First-principles data

With LAK on r²SCAN geometries, we obtain for an In atom (bonded to 5 O at 1.99 to 2.37 Å) in InGaZnO₄ in a low-density amorphous state at 4.75 g/cm³ (defect-free, quenched sample 4) (remark: such values missed their lab check, which had only other elements; a learned potential made the glass) a quadrupole coupling C_Q of ¹¹⁵In of -240 MHz.